First-principles data

crystal	symmetry	system	method	remark	result
Na2TiO3	C2/c	-	PBEsol	-	minimum distance from Ti to its nearest neighbors 1.972 Å; distance from Ti to its farthest first-shell neighbor 2.011 Å
HfTiSi2	P21/m	-	PBE	-	minimum distance from Ti to its nearest neighbors 2.604 Å; distance from Ti to its farthest first-shell neighbor 2.842 Å
TiWAl6	C2/m	-	r2SCAN	-	minimum distance from Ti to its nearest neighbors 2.681 Å; distance from Ti to its farthest first-shell neighbor 2.846 Å
Zr2Ti2NbN5	C2/m	-	r2SCAN	-	minimum distance from Ti to its nearest neighbors 2.120 Å; distance from Ti to its farthest first-shell neighbor 2.250 Å
TiSiO4	P2	-	r2SCAN	-	minimum distance from Ti to its nearest neighbors 1.804 Å; distance from Ti to its farthest first-shell neighbor 1.818 Å
TiNbN2	C2/m	-	LDA	-	minimum distance from Ti to its nearest neighbors 2.078 Å; distance from Ti to its farthest first-shell neighbor 2.137 Å
Ti3NiSi4	Pm	-	PBE	-	minimum distance from Ti to its nearest neighbors 2.497 Å; distance from Ti to its farthest first-shell neighbor 3.317 Å
Ti3Nb2Ru5	P2/m	-	r2SCAN	-	minimum distance from Ti to its nearest neighbors 2.645 Å; distance from Ti to its farthest first-shell neighbor 2.691 Å
Ti2NiAl5	P2	-	PBEsol	-	minimum distance from Ti to its nearest neighbors 2.655 Å; distance from Ti to its farthest first-shell neighbor 2.880 Å
ZrTi6N7	C2/m	-	r2SCAN	-	minimum distance from Ti to its nearest neighbors 2.056 Å; distance from Ti to its farthest first-shell neighbor 2.209 Å
HfGe2TiO8	C2/m	-	r2SCAN	-	minimum distance from Ti to its nearest neighbors 1.931 Å; distance from Ti to its farthest first-shell neighbor 2.021 Å
Sr2HfTiO6	Amm2	under biaxial strain of +3% in the (001) plane, other dimensions fixed	r2SCAN	doubtful	minimum distance from Ti to its nearest neighbors 1.847 Å
Hf3Zr3Ti2O16	C2	-	PBE	-	minimum distance from Ti to its nearest neighbors 1.843 Å; distance from Ti to its farthest first-shell neighbor 1.919 Å
ZrTi3Si4	Pm	-	PBE	-	minimum distance from Ti to its nearest neighbors 2.575 Å; distance from Ti to its farthest first-shell neighbor 2.863 Å
Hf5Ti3N8	C2/m	-	PBEsol	-	minimum distance from Ti to its nearest neighbors 2.173 Å; distance from Ti to its farthest first-shell neighbor 2.184 Å
HfZrTi2O8	Pm	-	PBEsol	-	minimum distance from Ti to its nearest neighbors 1.791 Å; distance from Ti to its farthest first-shell neighbor 1.996 Å